DFT results

Ti₂PdZn₃ (No. 69)
functional: DFT-r2SCAN
net magnetic moment μ: 0.00 μ_B/atom

MnPd₃Al₂ (No. 123)
functional: DFT-r2SCAN
net magnetic moment μ: 0.00 μ_B/atom

Ca₂Ni₇ (No. 166)
functional: DFT-r2SCAN
net magnetic moment μ: 0.33 μ_B/atom

FeRuBr₆ (No. 8)
functional: r2SCAN+U+rVV10
net magnetic moment μ: 0.00 μ_B/atom

Cs₃ReCl₈ (No. 186)
functional: r2SCAN+rVV10
net magnetic moment μ: 0.17 μ_B/atom

Ag₃SnCl₈ (No. 21)
functional: r2SCAN+rVV10
net magnetic moment μ: 0.02 μ_B/atom

NiRh₂Pt (No. 123)
functional: DFT-r2SCAN
net magnetic moment μ: 0.57 μ_B/atom

K₂AgPuCl₆ (No. 14)
functional: r2SCAN+U
net magnetic moment μ: 0.50 μ_B/atom

Ni₂ScSnO₆ (No. 146)
functional: r2SCAN+U
net magnetic moment μ: 0.30 μ_B/atom

Cs₂RuCl₂F₄ (No. 69)
functional: DFT-r2SCAN
net magnetic moment μ: 0.00 μ_B/atom

Y2Fe3 (Cmce)
functional: DFT-r2SCAN
net magnetic moment μ: 0.00 μ_B/atom

AgMnTe₂ (No. 11)
functional: r2SCAN+rVV10
net magnetic moment μ: 1.00 μ_B/atom